Computed values

According to HISS, the (0001) surface of Ni-Ag-In compound Ni₂AgIn₂ (P3̄m1) (10.4 Å film) has a theoretical band gap of 0.00 eV. According to DFT-r2SCAN, a neutral Al vacancy (V_Al) (next to 3 Ag and 9 Al) in Ti-Ag-Al compound TiAgAl₃ (R3m) (35-atom cell) has a mean outward shift of the defect site's first shell of neighbours of -0.011 Å and a largest shift of a host atom of 0.060 Å. According to mBEEF, Ti6Ir7Al16 (Fm-3m) has a density of states within about 0.4 eV of the Fermi level of 0.518 states/eV per atom. According to r2SCAN+rVV10, a neutral Ni vacancy (V_Ni) (site 1 of 2) in lanthanum nickel antimonide La₄Ni₃Sb₈ (Fmm2) (30-atom cell) has a density of states within about 0.4 eV of the Fermi level of 0.551 states/eV per atom.